Compound  Case  Functional  Remark  Calculated slab band gap before the recoil [eV]
HCl-treated Si(111) (starting termination of one H per top Si, uptake of 2.6 HCl per nm²)  recoil ejection of Cl from the surface, topmost Cl, bonded to 1 surface Si atom, initial velocity along the outward normal, 1.15 nm² supercell, T = 0 K  DFT (r2SCAN)  on a coarse k-mesh that may miss the band edges  1.59